First-principles data

Ru4Ti5MgZr2 [Imma], well-separated dopants; r²SCAN; closest separation of the Mg atom pair 5.231 Å
MgAg5Bi2Se8 [P1], close pair; r²SCAN; closest separation of the Mg atom pair 4.330 Å